DFT results

- gas-phase reaction MoH2Cp2 + cyclo[CH2SiH2CH2SiH2] → MoH(CH2SiH2CH2SiH3)Cp2, second reactant: a molecular model of a carbosilane ring of two Si; surface modeled: a low-k organosilicate: ωB97X-D3(BJ) length of the reacting Mo–H bond in the first reactant 1.67 Å, Mo–H Mayer bond order in the first reactant (reacting bond) 0.84, q_Hirshfeld(Mo) in the first reactant 0.35 e, second reactant's reacting Si–C bond length 1.89 Å, BO_Mayer(Si–C) of the reacting bond in reactant 2 1.03, partial atomic charge (Hirshfeld) on the reacting silicon of the second reactant 0.34 e